Calculated properties

Task: estimate the MGGAC result for Rb₃SbTe₃ in R3m.
Answer: mean electron mass 0.54 electron masses

Task: estimate the DFT-r2SCAN result for La6MoSe12 in R-3 (remark: doubtful: the gap is so narrow that the bands may be inverted).
Answer: mean electron mass 0.78 electron masses